First-principles data

compound  case  functional  remark  result
O_i near the a-HfO2/a-InGa3Zn2O8 interface  0.2 Å into the amorphous InGa3Zn2O8 layer from interface #1, charge-0 geometry bonded to 1 Hf + 1 O + 1 Zn, charge--2 geometry bonded to 1 Hf + 1 In + 1 Zn  HSE  one site in one model; a metastable level; the glass itself may hold the carrier; not converged with the cell's size; this method missed its lab check  0/-1 trap level above the valence band edge of amorphous InGa3Zn2O8 2.20 eV; conduction band minimum of amorphous InGa3Zn2O8 minus the (0/-1) charge transition level 0.66 eV; 0/-1 trap level above the valence band edge of amorphous HfO2 1.64 eV; conduction band minimum of amorphous HfO2 minus the (0/-1) charge transition level 3.91 eV
C substituting for O near the a-Al2O3/a-InGa3Zn2O8 interface  depth in a-InGa3Zn2O8 = 1.0 Å, relative to interface 1  TASK  one site in one model; the glass itself may hold the carrier; includes a wider rearrangement of the stack; an unsure charge correction; the same calculation in HSE06 missed its lab check  +6/0 trap level above the valence band edge of amorphous InGa3Zn2O8 2.07 eV